1. bare Si0.5Ge0.5(001)-2×1 surface, epitaxially strained to silicon (−2.0%), reaction AsH3(g) → AsH2* + H* (dissociative adsorption) at the two atoms of one dimer (bare Ge and bare Ge), surface cell area 2.36 nm²: r2SCAN+rVV10 (remark: this method missed its lab check on barriers; one random arrangement of the alloy) activation barrier (from the adsorbed state) 0.78 eV, transition-state energy (relative to the separated reactants) -0.08 eV, reverse barrier 1.67 eV
2. β-Si3N4(0001) with 6.0 OH and 6.0 NH per nm², reaction O-H* + Mo(NMe2)4 → O-Mo(NMe2)3* + HNMe2 (Mo(NMe2)4 = tetrakis(dimethylamido)molybdenum), 1.50 nm² cell: ωB97M-V//r2SCAN+rVV10 (remark: r2SCAN+rVV10 missed its lab check on barriers; from a constrained structure, not a true saddle; the slab has a lower form) activation barrier (from the adsorbed state) 0.49 eV, transition-state energy (relative to the separated reactants) -0.38 eV
3. amorphous HfO2 with 6.7 OH groups per square nanometer and surface-bound MoF5 and F from MoF6 dissociation (one surface oxygen atom abstracted by the molybdenum atom in the relaxed product), reaction MoOF5* + H2 → MoHF5(OH)*, 1.19 nm² surface unit cell: r2SCAN+rVV10 (remark: not checked against measurements; one patch of a glass that a learned potential made; the precursor's own reaction is doubtful) activation barrier (from the adsorbed state) 1.98 eV, transition-state energy (relative to the separated reactants) 1.90 eV, reaction energy (from the separated reactants to the adsorbed products) 0.92 eV
4. low-cristobalite SiO2(101) with 4.9 single silanol groups per square nanometre, reaction O-H* + SiHCl3 → O-SiHCl2* + HCl (first ligand exchange), surface cell area 1.63 nm²: ωB97M-V//r2SCAN+rVV10 (remark: r2SCAN+rVV10 missed its lab check on barriers) activation barrier (from the adsorbed state) 0.79 eV, transition-state energy (relative to the separated reactants) 0.34 eV, reverse barrier (from the adsorbed products) 1.12 eV, overall barrier (largest rise from any state to a later one, desorption included) 0.79 eV
5. Cl-terminated Ge(100)-(2×1), one Cl per dimer atom, etch step (*Ge)GeCl3 + Cl(g) → *Ge• + GeCl4(g) (Cl• breaking the last Ge-Ge back bond; once the site has reacted with 2 Cl2), surface unit cell of 1.28 nm²: HSE06-D3(BJ)//r2SCAN+rVV10 (remark: this method missed its lab check on barriers; includes the strain of a crowded layer; semilocal DFT tends to lower or remove radicals' barriers) activation barrier (from the adsorbed state) 0.42 eV, reverse barrier (from the adsorbed products) 3.63 eV, overall barrier (largest rise from any state to a later one, desorption included) 0.43 eV
6. otherwise H-terminated Si(110), reaction P(SiH3)3(g) → P(SiH3)2* + SiH3* (dissociative adsorption) at two bonded surface atoms (bare Si and bare Si), surface cell area 1.25 nm²: HSE06-D3(BJ)//r2SCAN+rVV10 (remark: r2SCAN+rVV10 missed its lab check on barriers) activation barrier (from the adsorbed state) 0.18 eV, transition-state energy (relative to the separated reactants) -1.36 eV, reverse barrier 1.15 eV
7. pristine TiN(100), reaction WF6 → WF5* + F*, 1.16 nm² surface unit cell: RPBE//r2SCAN+rVV10 (remark: r2SCAN+rVV10 missed its lab check on barriers; the path was followed in a higher electronic state) activation barrier (from the adsorbed state) 0.47 eV, transition-state energy (relative to the separated reactants) -0.86 eV
8. bare copper(111), reaction SiMe3Cl → C3H8ClSi* + H* (by C-H scission; SiMe3Cl = chlorotrimethylsilane), 0.88 nm² surface unit cell: optB88-vdW//r2SCAN+rVV10 (remark: r2SCAN+rVV10 missed its lab check on barriers) activation barrier (from the adsorbed state) 1.56 eV, transition-state energy (relative to the separated reactants) 1.02 eV
9. otherwise H-covered 4H-SiC(11-20), reaction H(g) + NH2* → NH* + H2(g) (abstraction by a radical) at a surface Si atom, a neighbouring C bears H, 1.07 nm² cell: r2SCAN+rVV10 (remark: this method missed its lab check on barriers) activation barrier (from the adsorbed state) 0.47 eV, transition-state energy (relative to the separated reactants) 0.35 eV, reverse barrier (from the adsorbed products) 0.29 eV, overall barrier (largest rise from any state to a later one, desorption included) 0.47 eV
10. amorphous Al2O3 with 7.2 OH per nm², reaction C3H9OSi* + H* → C3H10OSi at a full inhibitor layer of chlorotrimethylsilane (bound by SiMe3Cl + H* → SiC3H9* + HCl; 2.7 per nm²), 1.11 nm² cell: r2SCAN+rVV10 (remark: this method missed its lab check on layers' densities and losses; one patch of a glass that a learned potential made; the slab has a lower form) activation barrier 0.47 eV, reaction energy (to the adsorbed products) 0.33 eV, reaction energy (to the separated products) 1.38 eV, desorption energy of the gaseous product 1.06 eV
11. bare tungsten(110), reaction Hhfac → C5HF6O2* + H* (by C-H scission; Hhfac = hexafluoroacetylacetone (enol)), 1.13 nm² surface unit cell: RPBE//r2SCAN+rVV10 (remark: r2SCAN+rVV10 missed its lab check on barriers) activation barrier (from the adsorbed state) 1.10 eV, transition-state energy (relative to the separated reactants) -0.02 eV
12. amorphous WO3 with 4.1 OH per nm² (a model of tungsten's native oxide), reaction SiMe2(NMe2)2 → SiMe2(NMe2)* + NMe2* (SiMe2(NMe2)2 = bis(dimethylamino)dimethylsilane), 1.46 nm² cell: ωB97M-V//r2SCAN+rVV10 (remark: r2SCAN+rVV10 missed its lab check on barriers; one patch of a glass that a learned potential made) activation barrier (from the adsorbed state) 0.77 eV, transition-state energy (relative to the separated reactants) -0.52 eV